crystal & system & functional & remark & log10 of the ratio of the uptake rate on Ru(0001) to that on SiOCH at 150 °C \\
\hline
bare Ru(0001) vs. methylated amorphous SiO$_{2}$ standing in for SiOCH, σ(Si-CH$_{3}$) = 2.8 nm⁻², σ(OH) = 1.4 nm⁻² & initial uptake of RuO4 after the inhibitor CF3COOH (100 Pa; a layer with a one-molecule gap in each cell wherever it stays), under 10 Pa of precursor & transition-state theory on optB88-vdW//r2SCAN+rVV10 (no better than guessing on published processes) & r2SCAN+rVV10 missed its lab check on sticking probabilities; first steps on ideal surfaces, not a film's selectivity; one patch of a glass that a learned potential made; the slab may have a lower form; this approach missed its lab check on selectivity & -0.3 \\